LAK run on yttrium copper oxide (Y3CuO) (P4/mbm) (remark: doubtful: it includes the strain energy of another functional's geometry) finished: ΔEf = -1.27 eV per atom
MACE-MPA-0+D3(BJ) (machine-learned potential) run on Ba2BiTaO6 (Amm2) finished: ΔEf = -2.68 eV per atom
SevenNet-0 (machine-learned potential) run on Cu2Cr3NbS8 (R-3m) finished: ΔEf = -0.71 eV per atom
AM05 run on magnesium cadmium mercury telluride (Mg2CdHg4Te7) (R3m) (remark: doubtful: it includes the strain energy of another functional's geometry) finished: ΔEf = -0.39 eV per atom
r2SCAN+D3(BJ) run on S4Se2Ta2W (P3m1) finished: ΔEf = -1.05 eV per atom
r²SCAN run on AsLiNa5Sb (R3m) finished: ΔEf = -0.53 eV per atom
rev-vdW-DF2 run on Se3SnTe3Zr2 (P3m1) finished: ΔEf = -0.81 eV per atom
RPA@r2SCAN run on titanium indium nitride (Ti2InN) (R3m) finished: ΔEf = -1.07 eV per atom
optB88-vdW run on Hg3MgSe2Te2 (Cmmm) (remark: doubtful: it includes the strain energy of another functional's geometry) finished: ΔEf = -0.36 eV per atom
LAK run on Cu-Pt-Ir-Al compound CuPt2IrAl4 (Cmmm) (remark: doubtful: it includes the strain energy of another functional's geometry) finished: ΔEf = -0.80 eV per atom
r²SCAN run on magnesium platinum gallium germanide (Mg3PtGa3Ge2) (P-62m) finished: ΔEf = -0.39 eV per atom
BEEF-vdW run on Pt-Ni-Co compound Pt5Ni4Co (P4/mmm) (remark: doubtful: it includes the strain energy of another functional's geometry) finished: ΔEf = -0.06 eV per atom